{"compound": "CaMg30FeO32", "space_group": "P4/mmm", "method": "r2SCAN+U", "onset of opposite-spin states below the top of the valence band [eV]": 0.64, "spin splitting between the conduction band edges [eV]": 0.00}
{"compound": "Co(IO3)2·4H2O", "space_group": "#14", "method": "r2SCAN+rVV10", "onset of opposite-spin states below the top of the valence band [eV]": 0.72, "spin splitting between the conduction band edges [eV]": 0.50}
{"compound": "RbLaPuCl6", "space_group": "#163", "method": "r2SCAN+U", "onset of opposite-spin states below the top of the valence band [eV]": 4.84, "spin splitting between the conduction band edges [eV]": 0.07}
{"compound": "Rb3NaU3S8", "space_group": "#166", "method": "r2SCAN+rVV10", "onset of opposite-spin states below the top of the valence band [eV]": 1.45, "spin splitting between the conduction band edges [eV]": 0.93}
{"compound": "monoclinic gadolinium tungstate", "method": "r2SCAN", "onset of opposite-spin states below the top of the valence band [eV]": 0.01, "spin splitting between the conduction band edges [eV]": 0.10}
{"compound": "TiNb3O2Cl7", "space_group": "#15", "method": "r2SCAN+U", "onset of opposite-spin states below the top of the valence band [eV]": 0.00, "spin splitting between the conduction band edges [eV]": 0.12}
{"compound": "EuLuSi4N7", "space_group": "#186", "method": "r2SCAN", "onset of opposite-spin states below the top of the valence band [eV]": 2.50, "spin splitting between the conduction band edges [eV]": 0.25}
{"compound": "Eu2GeMoO8", "space_group": "#82", "method": "r2SCAN", "onset of opposite-spin states below the top of the valence band [eV]": 0.28, "spin splitting between the conduction band edges [eV]": 2.31}
{"compound": "Pm6NiSi2S14", "space_group": "P3", "method": "r2SCAN", "onset of opposite-spin states below the top of the valence band [eV]": 0.18, "spin splitting between the conduction band edges [eV]": 0.39}
{"compound": "Na3CrCl6", "space_group": "P-31c", "method": "r2SCAN+U", "onset of opposite-spin states below the top of the valence band [eV]": 0.19, "spin splitting between the conduction band edges [eV]": 1.37}
{"compound": "C12H16CoN6O2S2", "space_group": "#2", "method": "r2SCAN+rVV10", "onset of opposite-spin states below the top of the valence band [eV]": 0.39, "spin splitting between the conduction band edges [eV]": 0.14}
{"compound": "NaCeP2Se6", "space_group": "#14", "method": "r2SCAN+rVV10", "onset of opposite-spin states below the top of the valence band [eV]": 0.69, "spin splitting between the conduction band edges [eV]": 0.58}